First-principles data

When a vacancy of Mg in MgO (space group Fm-3m) (charge -2, atom: Mg with 6 O at 1.98 to 2.12 Å, 4.2 Å from the defect) is calculated with HSE06 ΔSCF on r²SCAN geometries (remark: such values missed their lab check, which had only other elements; the frozen core may make Mg's shifts 10 to 20% too large), the Mg 2p core-level shift (CLS) referenced to the ideal bulk crystal is -0.96 eV.